First-principles data

formula  space group  case  theory  remark  result
cerium hafnium nitride (CeHf₆N₉)  R-3  -  PBEsol  -  average volume per atom 14 Å³/atom
PtGe₃O₈  C2/m  (1 0 0) surface plane  r²SCAN  -  surface energy γ 1.5 J m⁻²
rhodium phosphate  Imma  -  r²SCAN  -  mass per unit volume 4.48 g/cm^3; signed distance to the hull of all other phases (positive above) -28 meV per atom; E_coh 5.09 eV/atom
PrGeBO₅  P3₁  -  HSE06  4f levels left out  theoretical Eg^dir 6.04 eV
DyO(NO₃)  Aem2  (1 0 0) surface plane  r2SCAN+rVV10  4f levels left out  electron affinity (semilocal DFT) 5.03 eV; ionisation potential from a semi-local functional 8.30 eV
copper manganese sulfide (CuMnS₂)  Cm  (1 0 -1) surface plane  r²SCAN  -  surface energy γ 0.5 J m⁻²
lithium indium nitride (LiInN)  P-3m1  -  HSE06  -  theoretical Eg^dir 1.57 eV
Cd₂Be₃Se₄S  P1  neutral Cd vacancy (V_{Cd}), under cadmium-rich conditions  r2SCAN+rVV10  -  formation enthalpy 3.8 eV